First-principles data

- Ti6PtSn [Pm-3]: DFT-r2SCAN calculated band gap including spin-orbit coupling 0.00 eV
- Ni4ZnSi [C2/m, monoclinic]: DFT-r2SCAN principal EFG component Vzz at the Zn site -2.02 ×10²¹ V/m², EFG asymmetry parameter η at the Zn site 0.75, size of the Zn NMR quadrupolar coupling CQ 5.97 MHz, position of the highest-frequency peak in the zinc NQR spectrum 1.65 MHz, principal EFG component Vzz at the Si site -2.13 ×10²¹ V/m², EFG asymmetry parameter η at the Si site 0.76